Calculated properties

- monoclinic Cu2C2N2SeS (Pm): PBEsol+U (remark: doubtful: it includes the strain energy of another functional's geometry) mixing energy relative to CuCNS and CuCNSe in the R3m structure 1.695 meV atom⁻¹